HSE06 predicts that tetragonal TlInSe2 (I4/mcm) has a theoretical minimum direct band gap of 1.10 eV. As measured, it has a smallest direct gap of 1.36 eV (TlSe type, single crystal, forbidden direct transition, extrapolated to zero pressure, optical absorption).
r2SCAN predicts that monoclinic SrNbVO6 (P2_1/c) has a calculated density of 4.22 g/cm3, a decomposition energy (negative if stable) of 5 meV per atom and a cohesive energy of 6.31 eV/atom.